| Compound | Space group | Case | Theory | Result |
|---|---|---|---|---|
| LiCo4GaO8 | F-43m | temperature: 300 | r2SCAN+U | lattice thermal conductivity along the most conductive direction at 300 K (BTE, r2SCAN+U) 79.58 W/m·K; average lattice thermal conductivity of the isotopically pure crystal at 300 K (BTE, r2SCAN+U) 81.01 W/m·K; r2SCAN+U BTE 4ph share of heat-carrying phonon scattering at T = 300 K 1.8 %; phonon mean free path at 50% cumulative lattice thermal conductivity at 300 K (BTE, r2SCAN+U) 267.6 nm; κ_ph,a (300 K, r2SCAN+U BTE) 79.58 W/m·K; lattice thermal conductivity along the b axis at 300 K (BTE, r2SCAN+U) 79.58 W/m·K |
| ThNd8 | I4/mmm | - | r2SCAN+rVV10 | heat of formation 0.03 eV per atom |